1. Ta(NH2)I on N-terminated ε-TaN(10-11): rev-vdW-DF2 minimum bond length from adsorbed-species tantalum to surface nitrogen 1.98 Å, nearest-neighbour distance from adsorbate Ta to surface Ta 2.78 Å, minimum bond length from adsorbed-species nitrogen to surface tantalum 2.16 Å, tantalum–iodine bond length in the adsorbate 2.70 Å, tantalum–nitrogen bond length in the adsorbate 2.17 Å, largest N-H bond length inside the adsorbate 1.03 Å